Within r2SCAN, fluorite-type NiSi2 (under 20 GPa pressure) is found to have a ρ(300 K) of 11 μΩ-cm. Experiment gives NiSi2 (Fm-3m) at ambient pressure a resistivity of 50 μΩ cm (approximate value, silicide formed at 750 C).
Within PBEsol, C2 V1 Zr1 in P4/mmm is found to have a Debye temperature ΘD from the average sound velocity of 794.0 K.
N1 Zr1 in Fm-3m (in the ZrC lattice) was studied in PBEsol, where its mean nearest-neighbour distance equals 2.334 Å and its average nearest-neighbor distance at the 6-coordinate N site equals 2.334 Å.
Within PBEsol, rock-salt TiC in Fm-3m (+0.8% biaxial strain in the (110) plane) is found to have a mass density of 4.970 g/cc, a mean nearest-neighbour distance of 2.150 Å, a min. Ti–1NN distance of 2.150 Å, a largest Ti–ligand distance in the first coordination shell of 2.164 Å and an out-of-plane strain ε⊥ for the (110) orientation of -0.459 %. Experimentally, unstrained TiC (cubic, Fm-3m) has a density of 4.9 g/cm³.